formula & method & remark & mass density [g/cm3] & Young's modulus [GPa] & average coordination number of the cations & mean nearest-neighbour bond distance [angstrom] & energy of formation [eV/atom] \\
\hline
amorphous In₀.₅₇Zn₀.₄₃O₁.₂₈ & r²SCAN+rVV10 & a learned potential made the glass & 6.412 & 99.312 & 4.969 & 2.099 & -1.674 \\